Computed values

[Cu(H₂PO₂)(H₂O)₂] in aqueous solution, distorted T-shaped, singlet, ligand bound by 1 O; ligand, in any protonation state: hypophosphite; B3LYP-D4/C-PCM with no outer waters; highest harmonic wavenumber: 3816 cm-1
[Co(C₃H₂O₄)(OH)(H₂O)₃] in aqueous solution, octahedral, singlet, ligand bound by 2 carboxyl O; ligand, in any protonation state: malonate; B3LYP-D4/C-PCM with no outer waters; highest harmonic wavenumber: 3797 cm-1
[Ga(NH₂OH)₃(H₂O)₃]³⁺ in aqueous solution, octahedral, singlet, ligand bound by 3 O on N, protonated at amine N ×3; ligand, in any protonation state: hydroxylamine; B3LYP-D4/C-PCM with no outer waters; highest harmonic wavenumber: 3796 cm-1
[Hg(C₁₀H₁₂N₂O₈)(H₂O)]²⁻ dianion in the aqueous phase, distorted capped trigonal prismatic, singlet, ligand bound by 2 amine N and 4 carboxyl O; ligand, in any protonation state: ethylenediaminetetraacetate; B3LYP-D4/C-PCM with no outer waters; highest harmonic wavenumber: 3811 cm-1
[Sr(C₅H₇O₂)(OH)(H₂O)₅] in aqueous solution, distorted dodecahedral, singlet, ligand bound by 2 carbonyl O; ligand, in any protonation state: acetylacetonate; B3LYP-D4/C-PCM with no outer waters; highest harmonic wavenumber: 3849 cm-1
[Rh(C₂H₃N₃)(OH)(H₂O)₄]2+ cation in aqueous media, octahedral, singlet, ligand bound by 1 ring N, protonated at ring N; ligand, in any protonation state: 1,2,4-triazole; B3LYP-D4/C-PCM with no outer waters; highest harmonic wavenumber: 3796 cm-1
[Cu(NO₃)(OH)(H₂O)₄] in aqueous solution, octahedral, doublet, ligand bound by 1 O; ligand, in any protonation state: nitrate; B3LYP-D4/C-PCM with no outer waters; highest harmonic wavenumber: 3843 cm-1
[Ce(C₂HO₄)(H₂O)₈]³⁺ in aqueous solution, capped square antiprismatic, singlet, ligand bound by 1 carboxyl O, protonated at carboxyl O; ligand, in any protonation state: oxalate; B3LYP-D4/C-PCM with no outer waters; highest harmonic wavenumber: 3821 cm-1
aqueous [Cr(C₂H₄NO₂)₂(H₂O)₂]⁺ ion, octahedral, quartet, ligand bound by 2 amine N and 2 carboxyl O; ligand, in any protonation state: glycinate; B3LYP-D4/C-PCM with no outer waters; highest harmonic wavenumber: 3804 cm-1